## amorphous Si4O5N2, reaction Si-O + H2O → Si-OH + H-O of one molecule with one Si-O bond, lowest found in a search over such bonds
PBE0-D3(BJ) on r2SCAN+rVV10 geometries results
remark: the same calculation in r2SCAN+rVV10 missed its lab check on reaction energies; a learned potential made the glass
reaction energy (from the free gas and the empty glass, negative if favourable): -1.16 eV

## dissociation of adsorbed AlFI3 into AlI3* and F* on Al-terminated Al3Ta(110)
r2SCAN+rVV10//rev-vdW-DF2 results
remark: this method puts whole depositions too far uphill; an adsorbate has partly split
reaction energy (each species adsorbed separately): -0.46 eV